DFT results

r2SCAN meta-GGA predicts that tetragonal CaMnSb₂(101) in P4/nmm (d_slab = 4.0 Å) (remark: not the ground state) has a computed energy band gap of 0.00 eV. SevenNet-0+D3(BJ) (machine-learned potential) predicts that an atomically thin sheet of orthorhombic H₂HgNCl in Pmma (2-layer-thick film) has an energy of cleavage of 1.18 J/m².